Relaxed structures from a DFT study of Te on Si's site near the interface of pseudomorphic Si0.75Ge0.25 on Si(001)

They can include metastable forms and reference structures, such as a clean host or a free molecule. Learned potentials proposed many of the starting structures, and made any amorphous part.

A periodic cell (Ge30Si209Te), relaxed in r2SCAN:
240
Lattice="12.174 0 0 0 12.174 0 0 0 32.9198" pbc="T T T"
Si 7.914 0.598 0.693
Si 11.562 1.853 0.699
Si 3.037 3.031 0.716
Si 6.679 4.285 0.695
Ge 10.343 5.474 0.719
Si 1.829 6.684 0.714
Si 5.469 7.924 0.712
Ge 9.121 9.134 0.719
Ge 0.628 10.308 0.696
Si 4.269 11.563 0.719
Ge 0.013 0.024 2.091
Si 3.659 1.214 2.083
Ge 7.31 2.442 2.085
Si 10.968 3.633 2.108
Si 2.407 4.849 2.064
Si 6.105 6.107 2.058
Si 9.75 7.308 2.122
Si 1.23 8.479 2.111
Si 4.857 9.737 2.09
Si 8.474 10.977 2.09
Ge 4.249 5.496 3.439
Si 7.911 6.709 3.437
Si 1.864 0.609 3.467
Si 5.47 1.797 3.461
Si 9.162 3.029 3.476
Si 0.603 4.275 3.459
Si 11.581 7.894 3.476
Si 3.04 9.135 3.466
Si 6.671 10.352 3.461
Ge 10.307 11.567 3.497
Si 6.089 0.003 4.837
Si 3.613 7.318 4.839
Si 7.296 8.516 4.788
Si 10.974 9.709 4.827
Si 2.466 10.973 4.823
Si 9.721 1.244 4.89
Ge 1.211 2.434 4.864
Ge 4.87 3.626 4.873
Ge 8.533 4.878 4.851
Si 0.005 6.077 4.854
Si 7.889 0.64 6.218
Si 10.383 5.465 6.246
Si 1.823 6.683 6.22
Ge 5.481 7.885 6.199
Ge 9.136 9.079 6.197
Ge 0.621 10.366 6.219
Si 4.262 11.615 6.197
Si 11.538 1.824 6.263
Si 3.03 3.05 6.276
Si 6.708 4.253 6.257
Si 0.001 0.027 7.635
Si 3.655 1.226 7.609
Si 7.305 2.439 7.612
Si 10.962 3.649 7.628
Si 2.431 4.878 7.616
Si 6.084 6.055 7.615
Si 9.724 7.249 7.611
Si 1.21 8.498 7.577
Ge 4.884 9.785 7.592
Ge 8.539 10.974 7.604
Si 1.835 0.63 8.98
Si 5.475 1.857 8.966
Si 9.131 3.029 8.982
Si 0.615 4.266 8.991
Si 4.265 5.449 8.976
Si 7.907 6.649 8.965
Ge 11.556 7.915 8.993
Ge 3.008 9.144 8.99
Si 6.713 10.355 8.99
Si 10.375 11.572 9.011
Si 1.255 2.454 10.347
Si 8.495 4.841 10.338
Ge 6.114 0.03 10.358
Si 9.73 1.209 10.352
Si 4.873 3.651 10.366
Si 0.028 6.075 10.373
Ge 3.663 7.271 10.396
Ge 7.317 8.504 10.364
Si 10.953 9.761 10.399
Si 2.38 10.986 10.361
Ge 11.589 1.791 11.723
Si 3.051 3.063 11.737
Si 6.7 4.253 11.731
Ge 10.324 5.507 11.721
Ge 4.223 11.581 11.745
Si 7.943 0.634 11.766
Si 1.813 6.673 11.776
Si 5.503 7.873 11.779
Si 9.137 9.162 11.764
Si 0.608 10.344 11.752
Si 3.623 1.253 13.119
Si 7.325 2.455 13.112
Si 2.452 4.866 13.133
Si 6.115 6.057 13.128
Si 9.697 7.336 13.123
Si 1.243 8.525 13.104
Si 8.515 10.977 13.124
Si 0.011 12.135 13.145
Ge 10.951 3.649 13.152
Ge 4.886 9.714 13.162
Si 1.835 0.594 14.485
Ge 5.481 1.831 14.512
Si 9.092 3.075 14.525
Si 0.648 4.241 14.494
Si 4.287 5.463 14.492
Si 7.913 6.701 14.514
Ge 11.557 7.95 14.486
Si 3.024 9.105 14.528
Si 6.729 10.36 14.537
Si 10.336 11.574 14.483
Ge 9.714 1.225 15.9
Ge 1.231 2.416 15.91
Si 4.877 3.679 15.913
Si 8.511 4.89 15.898
Ge 12.161 6.051 15.882
Si 3.712 7.293 15.851
Si 7.317 8.524 15.887
Si 10.9 9.777 15.871
Si 2.466 10.968 15.852
Si 6.089 12.154 15.911
Si 1.959 6.465 17.127
Si 0.523 10.608 17.088
Si 7.879 0.6 17.298
Si 11.547 1.853 17.302
Si 3.087 3.027 17.288
Si 6.7 4.271 17.272
Si 10.318 5.47 17.288
Si 5.496 7.909 17.257
Si 9.123 9.14 17.271
Si 4.262 11.553 17.261
Si 3.675 1.198 18.644
Si 7.297 2.441 18.64
Si 6.079 6.086 18.636
Si 9.691 7.298 18.624
Te 1.214 8.528 18.64
Si 4.912 9.742 18.612
Si 8.522 10.958 18.647
Si 12.159 0.054 18.674
Si 10.932 3.666 18.662
Si 2.46 4.81 18.681
Si 1.838 0.622 20.01
Si 5.485 1.824 20.013
Si 9.115 3.04 20.017
Si 0.598 4.255 20.015
Si 4.272 5.47 20.019
Si 7.895 6.691 20.015
Si 6.704 10.35 20.016
Si 10.34 11.571 20.015
Si 11.322 7.84 20.202
Si 3.268 9.197 20.179
Si 6.087 0.001 21.374
Si 9.73 1.218 21.381
Si 1.216 2.435 21.378
Si 4.873 3.646 21.382
Si 8.518 4.867 21.373
Si 12.172 6.045 21.416
Si 3.675 7.265 21.416
Si 7.3 8.52 21.376
Si 10.924 9.778 21.42
Si 2.431 10.997 21.408
Si 7.908 0.605 22.743
Si 11.561 1.822 22.736
Si 3.042 3.048 22.737
Si 6.698 4.257 22.743
Si 0.605 10.351 22.749
Si 10.332 5.46 22.756
Si 1.825 6.694 22.752
Si 5.493 7.911 22.76
Si 9.107 9.133 22.762
Si 4.271 11.58 22.753
Si 12.167 0.004 24.107
Si 3.649 1.23 24.112
Si 7.303 2.431 24.103
Si 10.951 3.637 24.116
Si 2.434 4.866 24.107
Si 6.096 6.079 24.113
Si 9.738 7.3 24.104
Si 1.214 8.523 24.108
Si 4.864 9.742 24.104
Si 8.504 10.961 24.12
Si 1.821 0.613 25.465
Si 5.477 1.829 25.467
Si 9.125 3.033 25.471
Si 0.606 4.259 25.466
Si 4.261 5.478 25.464
Si 7.919 6.69 25.472
Si 11.56 7.911 25.466
Si 3.041 9.134 25.464
Si 6.682 10.35 25.475
Si 10.341 11.565 25.468
Si 6.076 0.002 26.829
Si 9.733 1.212 26.832
Si 1.215 2.436 26.825
Si 4.869 3.653 26.824
Si 8.521 4.861 26.828
Si 12.171 6.085 26.824
Si 3.65 7.305 26.818
Si 7.303 8.519 26.824
Si 10.953 9.738 26.823
Si 2.431 10.96 26.821
Si 7.905 0.605 28.186
Si 11.564 1.828 28.185
Si 3.044 3.044 28.182
Si 6.692 4.257 28.186
Si 10.346 5.471 28.184
Si 1.826 6.697 28.178
Si 5.476 7.909 28.177
Si 9.128 9.131 28.183
Si 0.607 10.349 28.179
Si 4.252 11.568 28.187
Si 0.002 0 29.54
Si 3.648 1.221 29.548
Si 7.297 2.43 29.546
Si 2.435 4.872 29.539
Si 6.077 6.083 29.54
Si 9.732 7.299 29.536
Si 1.219 8.524 29.538
Si 4.869 9.735 29.533
Si 8.518 10.956 29.545
Si 10.956 3.651 29.551
Si 1.824 0.609 30.905
Si 5.472 1.825 30.912
Si 9.123 3.038 30.903
Si 0.615 4.264 30.902
Si 4.254 5.479 30.907
Si 7.902 6.696 30.893
Si 11.562 7.907 30.886
Si 3.051 9.124 30.898
Si 6.689 10.347 30.898
Si 10.349 11.572 30.895
Si 8.494 4.866 32.246
Si 10.952 9.734 32.228
Si 2.471 10.959 32.248
Si 9.741 1.217 32.267
Si 1.218 2.437 32.263
Si 4.855 3.652 32.271
Si 0.018 6.096 32.253
Si 3.648 7.303 32.273
Si 7.274 8.514 32.25
Si 6.085 12.169 32.266

A periodic cell (Ge30Si209Te, charge +1, net moment 1 μB), relaxed in r2SCAN:
240
Lattice="12.174 0 0 0 12.174 0 0 0 32.9198" pbc="T T T"
Si 7.915 0.598 0.694
Si 11.563 1.853 0.699
Si 3.038 3.031 0.717
Si 6.68 4.285 0.696
Ge 10.343 5.474 0.72
Si 1.829 6.684 0.714
Si 5.469 7.924 0.712
Ge 9.121 9.134 0.719
Ge 0.628 10.308 0.697
Si 4.269 11.564 0.72
Ge 0.013 0.024 2.091
Si 3.659 1.214 2.083
Ge 7.31 2.442 2.086
Si 10.968 3.633 2.108
Si 2.407 4.85 2.065
Si 6.105 6.107 2.059
Si 9.751 7.308 2.122
Si 1.23 8.48 2.111
Si 4.857 9.737 2.09
Si 8.474 10.977 2.091
Ge 4.249 5.496 3.439
Si 7.911 6.709 3.437
Si 1.864 0.609 3.467
Si 5.47 1.797 3.461
Si 9.162 3.029 3.477
Si 0.603 4.275 3.46
Si 11.581 7.895 3.476
Si 3.04 9.135 3.466
Si 6.671 10.353 3.461
Ge 10.308 11.568 3.497
Si 6.089 0.003 4.837
Si 3.612 7.318 4.839
Si 7.296 8.517 4.788
Si 10.974 9.71 4.827
Si 2.466 10.973 4.823
Si 9.722 1.243 4.89
Ge 1.21 2.434 4.864
Ge 4.87 3.626 4.873
Ge 8.533 4.878 4.85
Si 0.005 6.077 4.854
Si 7.888 0.64 6.217
Si 10.382 5.465 6.245
Si 1.823 6.683 6.22
Ge 5.481 7.885 6.198
Ge 9.136 9.08 6.197
Ge 0.62 10.367 6.218
Si 4.262 11.615 6.196
Si 11.537 1.825 6.263
Si 3.03 3.05 6.276
Si 6.707 4.253 6.256
Si 0 0.027 7.634
Si 3.655 1.226 7.609
Si 7.304 2.44 7.611
Si 10.96 3.65 7.628
Si 2.43 4.878 7.615
Si 6.082 6.055 7.615
Si 9.723 7.25 7.61
Si 1.21 8.499 7.576
Ge 4.883 9.785 7.59
Ge 8.539 10.974 7.603
Si 1.834 0.63 8.979
Si 5.475 1.857 8.966
Si 9.129 3.03 8.983
Si 0.614 4.267 8.989
Si 4.264 5.449 8.975
Si 7.906 6.65 8.964
Ge 11.556 7.915 8.991
Ge 3.008 9.145 8.988
Si 6.712 10.356 8.989
Si 10.374 11.573 9.01
Si 1.254 2.454 10.345
Si 8.492 4.843 10.338
Ge 6.114 0.029 10.357
Si 9.729 1.21 10.351
Si 4.871 3.651 10.364
Si 0.026 6.077 10.371
Ge 3.662 7.272 10.393
Ge 7.315 8.505 10.362
Si 10.952 9.761 10.396
Si 2.38 10.987 10.36
Ge 11.588 1.793 11.721
Si 3.049 3.062 11.736
Si 6.696 4.254 11.732
Ge 10.323 5.508 11.719
Si 0.607 10.345 11.75
Ge 4.222 11.582 11.744
Si 7.943 0.633 11.765
Si 1.812 6.673 11.773
Si 5.501 7.874 11.777
Si 9.136 9.162 11.763
Si 3.622 1.253 13.119
Si 7.323 2.455 13.111
Si 2.45 4.867 13.13
Si 6.11 6.06 13.13
Si 9.695 7.336 13.122
Si 1.241 8.526 13.099
Si 8.515 10.976 13.125
Si 0.009 12.137 13.142
Ge 10.949 3.65 13.15
Ge 4.885 9.716 13.161
Si 1.832 0.596 14.481
Ge 5.479 1.831 14.51
Si 9.092 3.075 14.523
Si 0.646 4.24 14.489
Si 4.283 5.461 14.492
Si 7.91 6.702 14.514
Ge 11.557 7.951 14.481
Si 3.02 9.106 14.524
Si 6.728 10.361 14.537
Si 10.336 11.575 14.482
Si 2.469 10.97 15.849
Ge 9.712 1.226 15.898
Ge 1.23 2.418 15.908
Si 4.878 3.678 15.91
Si 8.509 4.889 15.895
Ge 12.155 6.052 15.879
Si 3.707 7.295 15.854
Si 7.315 8.525 15.886
Si 10.898 9.775 15.87
Si 6.089 12.155 15.909
Si 1.945 6.473 17.136
Si 0.527 10.603 17.091
Si 7.878 0.602 17.296
Si 11.546 1.854 17.298
Si 3.086 3.027 17.284
Si 6.699 4.269 17.271
Si 10.317 5.465 17.288
Si 5.497 7.907 17.259
Si 9.119 9.142 17.273
Si 4.261 11.558 17.263
Si 3.674 1.202 18.644
Si 7.297 2.441 18.641
Si 6.082 6.084 18.637
Si 9.689 7.296 18.621
Te 1.216 8.531 18.636
Si 4.915 9.745 18.612
Si 8.518 10.96 18.647
Si 12.158 0.055 18.674
Si 10.933 3.663 18.662
Si 2.46 4.81 18.683
Si 1.84 0.622 20.007
Si 5.485 1.825 20.014
Si 9.116 3.039 20.017
Si 0.597 4.251 20.013
Si 4.276 5.47 20.018
Si 7.893 6.69 20.018
Si 6.707 10.351 20.019
Si 10.337 11.57 20.013
Si 11.339 7.838 20.185
Si 3.261 9.197 20.172
Si 6.089 0.003 21.376
Si 9.732 1.218 21.381
Si 1.216 2.434 21.381
Si 4.874 3.645 21.383
Si 8.516 4.865 21.376
Si 0.002 6.042 21.419
Si 3.674 7.264 21.417
Si 7.3 8.52 21.378
Si 10.929 9.776 21.417
Si 2.431 11 21.411
Si 7.91 0.604 22.744
Si 11.562 1.821 22.738
Si 3.043 3.047 22.739
Si 6.697 4.256 22.744
Si 10.331 5.459 22.758
Si 1.825 6.696 22.758
Si 5.494 7.91 22.763
Si 9.109 9.13 22.762
Si 0.607 10.348 22.753
Si 4.274 11.58 22.756
Si 12.169 0.004 24.108
Si 3.651 1.229 24.112
Si 7.304 2.43 24.104
Si 10.952 3.637 24.115
Si 2.435 4.864 24.109
Si 6.095 6.077 24.115
Si 9.739 7.299 24.107
Si 1.215 8.523 24.113
Si 4.867 9.741 24.107
Si 8.509 10.961 24.118
Si 1.824 0.611 25.465
Si 5.479 1.828 25.467
Si 9.126 3.033 25.471
Si 0.606 4.259 25.466
Si 4.262 5.477 25.466
Si 7.918 6.689 25.473
Si 11.561 7.91 25.468
Si 3.043 9.133 25.467
Si 6.687 10.348 25.474
Si 10.344 11.564 25.469
Si 6.079 0.001 26.829
Si 9.736 1.213 26.833
Si 1.216 2.436 26.827
Si 4.87 3.651 26.826
Si 8.522 4.861 26.829
Si 12.172 6.084 26.826
Si 3.651 7.304 26.821
Si 7.305 8.518 26.825
Si 10.955 9.738 26.826
Si 2.433 10.96 26.824
Si 7.907 0.605 28.187
Si 11.565 1.827 28.187
Si 3.045 3.043 28.184
Si 6.692 4.256 28.187
Si 10.346 5.471 28.185
Si 1.827 6.696 28.181
Si 5.477 7.908 28.179
Si 9.129 9.13 28.185
Si 0.609 10.348 28.181
Si 4.255 11.567 28.188
Si 0.004 0 29.541
Si 3.65 1.22 29.548
Si 7.298 2.429 29.547
Si 2.436 4.872 29.54
Si 6.078 6.083 29.541
Si 9.733 7.299 29.538
Si 1.22 8.523 29.54
Si 4.871 9.734 29.535
Si 8.519 10.956 29.546
Si 10.957 3.651 29.552
Si 1.826 0.608 30.905
Si 5.473 1.825 30.912
Si 9.124 3.038 30.903
Si 0.616 4.263 30.902
Si 4.255 5.478 30.908
Si 7.902 6.695 30.894
Si 11.563 7.907 30.888
Si 3.052 9.124 30.898
Si 6.69 10.347 30.899
Si 10.351 11.571 30.896
Si 8.495 4.865 32.247
Si 10.953 9.734 32.229
Si 2.472 10.959 32.249
Si 9.742 1.217 32.268
Si 1.219 2.436 32.264
Si 4.856 3.652 32.272
Si 0.018 6.096 32.254
Si 3.649 7.303 32.274
Si 7.275 8.514 32.251
Si 6.086 12.169 32.267

A periodic cell (Ge30Si209Te, charge +2), relaxed in r2SCAN:
240
Lattice="12.174 0 0 0 12.174 0 0 0 32.9198" pbc="T T T"
Si 7.915 0.599 0.695
Si 11.563 1.853 0.7
Si 3.038 3.032 0.717
Si 6.68 4.286 0.697
Ge 10.344 5.475 0.721
Si 1.83 6.684 0.715
Si 5.47 7.925 0.713
Ge 9.121 9.135 0.72
Ge 0.628 10.309 0.698
Si 4.269 11.565 0.721
Ge 0.013 0.025 2.091
Si 3.659 1.215 2.084
Ge 7.31 2.443 2.087
Si 10.968 3.633 2.109
Si 2.407 4.85 2.065
Si 6.105 6.108 2.059
Si 9.751 7.309 2.122
Si 1.23 8.48 2.111
Si 4.857 9.738 2.091
Si 8.473 10.978 2.091
Ge 4.249 5.496 3.438
Si 7.911 6.709 3.437
Si 1.863 0.609 3.467
Si 5.47 1.797 3.461
Si 9.162 3.029 3.477
Si 0.603 4.274 3.46
Si 11.581 7.894 3.476
Si 3.04 9.135 3.466
Si 6.671 10.353 3.461
Ge 10.307 11.567 3.496
Si 6.089 0.003 4.836
Ge 8.532 4.877 4.849
Si 3.612 7.318 4.838
Si 7.295 8.516 4.787
Si 10.973 9.71 4.826
Si 2.466 10.973 4.822
Si 9.721 1.243 4.889
Ge 1.21 2.434 4.865
Ge 4.869 3.626 4.872
Si 0.004 6.077 4.853
Si 7.888 0.639 6.216
Si 10.382 5.464 6.244
Si 1.822 6.682 6.218
Ge 5.48 7.883 6.197
Ge 9.135 9.079 6.195
Ge 0.62 10.366 6.216
Si 4.262 11.614 6.194
Si 11.536 1.824 6.262
Si 3.031 3.049 6.275
Si 6.707 4.252 6.254
Si -0.001 0.026 7.632
Si 3.656 1.224 7.608
Si 7.304 2.438 7.61
Si 10.958 3.649 7.627
Si 2.429 4.877 7.613
Si 6.081 6.053 7.614
Si 9.722 7.248 7.608
Si 1.209 8.498 7.573
Ge 4.883 9.784 7.588
Ge 8.538 10.973 7.601
Si 1.834 0.628 8.975
Si 5.476 1.853 8.966
Si 9.127 3.029 8.982
Si 0.613 4.264 8.986
Si 4.263 5.445 8.974
Si 7.904 6.647 8.961
Ge 11.555 7.914 8.988
Ge 3.007 9.143 8.984
Si 6.711 10.353 8.986
Si 10.374 11.572 9.007
Si 9.727 1.208 10.348
Si 1.253 2.452 10.341
Si 8.488 4.841 10.337
Ge 6.116 0.026 10.357
Si 4.869 3.646 10.363
Si 0.025 6.074 10.366
Ge 3.661 7.269 10.388
Ge 7.314 8.502 10.359
Si 10.95 9.759 10.392
Si 2.379 10.985 10.355
Ge 11.588 1.792 11.716
Si 3.046 3.055 11.735
Si 6.691 4.251 11.732
Ge 10.321 5.506 11.714
Si 0.605 10.345 11.744
Ge 4.221 11.58 11.74
Si 7.947 0.629 11.766
Si 1.812 6.669 11.767
Si 5.499 7.871 11.773
Si 9.135 9.158 11.758
Si 3.62 1.246 13.121
Si 7.322 2.452 13.109
Ge 10.946 3.648 13.145
Si 2.448 4.864 13.125
Si 6.106 6.06 13.13
Si 9.691 7.332 13.117
Si 1.241 8.524 13.089
Si 8.518 10.969 13.126
Si 0.007 12.135 13.137
Ge 4.887 9.714 13.157
Si 1.826 0.593 14.48
Ge 5.478 1.829 14.507
Si 9.091 3.072 14.518
Si 0.645 4.236 14.482
Si 4.278 5.457 14.491
Si 7.907 6.699 14.512
Ge 11.557 7.949 14.469
Si 3.017 9.103 14.513
Si 6.728 10.359 14.534
Si 10.338 11.575 14.482
Si 2.474 10.962 15.848
Ge 9.708 1.224 15.894
Ge 1.229 2.418 15.904
Si 4.88 3.676 15.906
Si 8.507 4.885 15.89
Ge 12.144 6.051 15.871
Si 3.707 7.301 15.851
Si 7.313 8.523 15.882
Si 10.896 9.763 15.869
Si 6.09 12.155 15.905
Si 1.93 6.486 17.139
Si 0.538 10.564 17.112
Si 7.876 0.602 17.294
Si 11.546 1.847 17.29
Si 3.086 3.03 17.277
Si 6.7 4.266 17.269
Si 10.316 5.449 17.287
Si 5.499 7.904 17.261
Si 9.113 9.142 17.274
Si 4.26 11.567 17.264
Si 3.674 1.211 18.644
Si 7.297 2.44 18.642
Si 6.09 6.082 18.635
Si 9.688 7.29 18.613
Te 1.224 8.526 18.634
Si 4.918 9.749 18.609
Si 8.512 10.96 18.645
Si 12.158 0.049 18.678
Si 10.935 3.65 18.663
Si 2.46 4.813 18.688
Si 1.842 0.627 20.005
Si 5.485 1.829 20.015
Si 9.114 3.037 20.018
Si 0.595 4.247 20.011
Si 4.284 5.472 20.017
Si 7.892 6.69 20.023
Si 6.708 10.353 20.026
Si 10.329 11.569 20.011
Si 11.366 7.845 20.159
Si 3.246 9.2 20.162
Si 6.092 0.007 21.38
Si 9.733 1.219 21.384
Si 1.217 2.435 21.386
Si 4.873 3.646 21.386
Si 8.514 4.863 21.379
Si 0.008 6.042 21.419
Si 3.673 7.264 21.419
Si 7.301 8.521 21.382
Si 10.935 9.779 21.416
Si 2.43 11.007 21.416
Si 7.913 0.607 22.747
Si 11.562 1.824 22.74
Si 3.044 3.048 22.742
Si 6.695 4.258 22.747
Si 10.327 5.466 22.759
Si 1.824 6.702 22.765
Si 5.495 7.915 22.767
Si 9.111 9.127 22.765
Si 0.61 10.347 22.762
Si 4.28 11.581 22.761
Si 12.17 0.008 24.111
Si 3.651 1.23 24.114
Si 7.305 2.433 24.107
Si 10.955 3.643 24.113
Si 2.435 4.866 24.112
Si 6.092 6.079 24.116
Si 9.739 7.301 24.114
Si 1.216 8.525 24.122
Si 4.869 9.744 24.114
Si 8.516 10.963 24.117
Si 1.825 0.613 25.469
Si 5.481 1.829 25.469
Si 9.127 3.039 25.47
Si 0.606 4.263 25.469
Si 4.261 5.479 25.469
Si 7.915 6.693 25.475
Si 11.561 7.913 25.475
Si 3.045 9.136 25.473
Si 6.694 10.349 25.476
Si 10.347 11.567 25.472
Si 6.083 0.003 26.83
Si 9.739 1.218 26.834
Si 1.217 2.439 26.83
Si 4.869 3.653 26.828
Si 8.521 4.864 26.831
Si 12.172 6.087 26.831
Si 3.652 7.306 26.826
Si 7.306 8.521 26.83
Si 10.956 9.742 26.831
Si 2.434 10.963 26.829
Si 7.909 0.609 28.188
Si 11.566 1.831 28.19
Si 3.045 3.046 28.187
Si 6.692 4.258 28.189
Si 10.345 5.475 28.188
Si 1.827 6.699 28.185
Si 5.478 7.911 28.183
Si 9.13 9.133 28.189
Si 0.61 10.351 28.186
Si 4.258 11.569 28.189
Si 0.004 0.003 29.544
Si 3.651 1.222 29.549
Si 7.298 2.432 29.549
Si 2.437 4.874 29.543
Si 6.079 6.085 29.543
Si 9.733 7.301 29.541
Si 1.221 8.526 29.544
Si 4.871 9.737 29.538
Si 8.52 10.96 29.548
Si 10.956 3.654 29.554
Si 1.827 0.61 30.907
Si 5.474 1.827 30.914
Si 9.124 3.04 30.905
Si 0.616 4.265 30.904
Si 4.256 5.48 30.91
Si 7.903 6.697 30.896
Si 11.563 7.908 30.89
Si 3.053 9.126 30.901
Si 6.691 10.35 30.901
Si 10.351 11.574 30.898
Si 8.495 4.867 32.249
Si 10.953 9.736 32.231
Si 9.742 1.219 32.269
Si 1.219 2.438 32.265
Si 4.857 3.654 32.273
Si 0.019 6.097 32.256
Si 3.65 7.305 32.276
Si 7.276 8.516 32.252
Si 2.472 10.961 32.251
Si 6.086 12.171 32.269
